{"formula": "Au4In4Se5Te3", "sg": "No. 1", "xc": "GAM", "electron effective mass m* [m₀]": 0.30}